Computed values

Compound & Symmetry & Functional & Density of states within about 0.2 eV of the Fermi level [states/eV per atom] \\
\hline
PbSn$_4$Si$_3$ & No. 38 & HSE & 0.025 \\